| compound | space group | system | theory | remark | result |
|---|---|---|---|---|---|
| BiMn<sub>2</sub>O<sub>2</sub>(AsO<sub>4</sub>) | Pnma | - | r2SCAN+U | - | formation energy -1.8 eV/atom |
| Na<sub>2</sub>PtF<sub>6</sub> | P321 | - | r²SCAN | - | average ħω_LO 33 meV |
| Cd<sub>2</sub>TeSe | P3m1 | CB electrons | r2SCAN with spin–orbit coupling | The undoped crystal's own electrons and holes change the coefficient by 10 μV/K or more up to 10¹⁸ per cm³ at 900 K, and the second set's often at heavier doping and lower temperature too. Those values hang on the gap, and on giving electrons and holes the same relaxation time. r2SCAN usually makes a gap too narrow. HSE06 gives these bands a gap of 0.78 eV | S (900 K, doping 1e+18 cm⁻³) -236 uV/K; S (900 K, doping 1e+19 cm⁻³) -174 uV/K; S (900 K, doping 1e+20 cm⁻³) -65 uV/K |
| Ba2ZnIrO6 | Fm-3m | - | r2SCAN and HSE06 | - | highest polar LO phonon frequency 690 cm-1 |